GGA-PBEsol gives a nanosheet of iron dichloride (FeCl2) (in the CuCl2 lattice) a spin polarisation near the Fermi level of -100 % and a largest spin moment on one atom of 3.421 μB.
r2SCAN meta-GGA predicts that GaCoF6 in R-3 (-0.75% [0001] uniaxial strain) has a spin polarisation near the Fermi level of -100 %, a largest spin moment on one atom of 3.247 μB, an energy relative to the unstrained cell of 0.198 meV/atom and a uniaxial stress, positive in tension of -0.719 GPa.
GGA-PBEsol predicts that AgTlVF6 in F-43m (-4.5% biaxial strain in the (111) plane, other dimensions held) has a spin polarisation near the Fermi level of 100 %, a largest spin moment on one atom of 0.969 μB, an energy relative to the unstrained cell of 27.49 meV/atom and a mean in-plane stress, positive in tension of -5.810 GPa.
SOGGA gives Hf3FeIr2 in P4/mmm (-1.2% biaxial strain in the (001) plane) a spin polarisation near the Fermi level of 21.49 %, a largest spin moment on one atom of 1.050 μB, an energy relative to the unstrained cell of 3.928 meV/atom and a mean in-plane stress, positive in tension of -2.471 GPa.
r2SCAN meta-GGA gives RbTiBr3 in P6_3/mmc ((11-20) biaxial strain, ε_∥ = -2.4%, ε_⊥ = 0) (remark: doubtful) a spin polarisation near the Fermi level of 78.46 %.
r2SCAN meta-GGA gives VSe in P63/mmc (+2% biaxial strain in the (0001) plane) (remark: not the ground state) a spin polarisation near the Fermi level of 26.64 %, a largest spin moment on one atom of 2.730 μB, an energy relative to the unstrained cell of 7.275 meV/atom and a mean in-plane stress, positive in tension of 2.977 GPa.
r2SCAN meta-GGA predicts that Cs2KTiF6 in Fm-3m (biaxially strained by -1.5% in the (111) plane) has a spin polarisation near the Fermi level of 100 %, a largest spin moment on one atom of 0.902 μB and a mean in-plane stress, positive in tension of -0.820 GPa.
r2SCAN meta-GGA predicts that MoNi3 in R-3m (on the lattice of MoPd3) (remark: doubtful: two programs disagree under PBEsol) has a spin polarisation near the Fermi level of -51.70 % and a largest spin moment on one atom of 0.907 μB.
DFT-LDA predicts that uranium diantimonide (USb2) in P4/nmm (remark: not the ground state; doubtful: differences from other cells or methods may come from unequal k-meshes, smearings or other settings) has a spin polarisation near the Fermi level of 82.91 %.
vdW-DF-C09 predicts that Cs2VBr4I2 in I4/mmm has a spin polarisation near the Fermi level of 98.48 % and a largest spin moment on one atom of 1.150 μB.
r2SCAN meta-GGA gives Sr3MnFeO7 in Cmmm (remark: doubtful) a spin polarisation near the Fermi level of 78.20 %.
DFT-LDA gives Fe2Pd3Pt2Ni in Pmm2 a spin polarisation near the Fermi level of -42.15 % and a largest spin moment on one atom of 2.969 μB.